We ran r2SCAN on the Mössbauer hyperfine parameters of 121Sb in orthorhombic CdAmTiSbO7 (Imma) and found that its Sb Mössbauer isomer shift with respect to InSb is 8.31 mm/s, its electric quadrupole interaction parameter eQV_zz for antimony is -3.10 mm/s, its zz component of the Sb electric-field-gradient tensor in its principal axis system is 7.08 ×10²¹ V/m² and its quadrupole asymmetry parameter for antimony is 0.46.